Calculated properties

The initial uptake of (cyclopentadienyl)tris(dimethylamido)hafnium after the inhibitor trimethylamine (100 Pa; a full layer wherever it stays) on clean Ru(0001) vs. amorphous HfO2 with 6.7 OH/nm² (precursor partial pressure 10 Pa) was studied in transition-state theory on optB88-vdW//r2SCAN+rVV10 (no better than guessing on published processes) (remark: r2SCAN+rVV10 missed its lab check on sticking probabilities; first steps on ideal surfaces, not a film's selectivity; one patch of a glass that a learned potential made; this approach missed its lab check on selectivity; uptake on Ru(0001) may be too high), where its lg of the substrate-to-substrate uptake rate ratio, Ru(0001) divided by HfO2, T = 150 °C equals -15.4, its lg of the substrate-to-substrate uptake rate ratio, Ru(0001) divided by HfO2, T = 250 °C equals -14.6 and its lg of the substrate-to-substrate uptake rate ratio, Ru(0001) divided by HfO2, T = 350 °C equals -13.9.